Computed values

optB88-vdW gives B₄P₂AsSb (R3m) (P = 12 GPa) a calculated smallest direct gap of 1.945 eV.